Calculated properties

Within r2SCAN, Ge2Si9C (space group Cm) is found to have a calculated widest DOS gap near the Fermi level EF of 0.588 eV and a calculated E_LUMO − E_HOMO of 0.588 eV. breyite (CaSiO3) (space group P-1) was studied in DSH, where its calculated widest DOS gap near the Fermi level EF equals 8.761 eV and its calculated E_LUMO − E_HOMO equals 8.761 eV.